[r²SCAN] ScAlN2 (space group P3m1): volume = 12.4 Å³ per atom